Simulation summary

Compound & System & Functional & Remark & Result \\
\hline
zincblende GeSi & Pt-for-Si substitution, ordered approximant, zero net defect charge & PBEsol (partly with r2SCAN force constants) + T-matrix and Boltzmann transport & the same calculation in r2SCAN missed its lab check; may not be converged in the phonon mesh; rough, as its electronic state depends on the k-points; the real, disordered material conducts heat much less well; rough, as an atom is too loosely held to be harmonic; the force constants are rough & lattice thermal conductivity at 300 K for a defect concentration of 1 × 10¹⁷ cm⁻³ 106 W/mK; lattice thermal conductivity (LTC) with 1 × 10^18 defects/cm^3 at T = 300 K 91.5 W/mK; phononic thermal conductivity at 300 K with 1 × 10¹⁹ defects per cubic centimetre 54.1 W/mK; 300 K lattice thermal conductivity at a defect density of 1E20 cm-3 17.2 W/mK; phonon thermal conductivity at 300 K and a defect density of 1 × 10²¹ cm⁻³ 3.27 W/mK \\
single Mg atom on Se-deficient freestanding monolayer 1H-WSe$_{2}$, one Se atom removed from the top surface & - & HSE06+rVV10 on r2SCAN+rVV10 geometries & the same calculation in r2SCAN+rVV10 missed its lab check; the top is a crossing of two electronic states & saddle-point energy for permeation relative to the free atom 2.90 eV; transition-state energy of through-layer migration, adatom on the pristine layer as reference 3.20 eV \\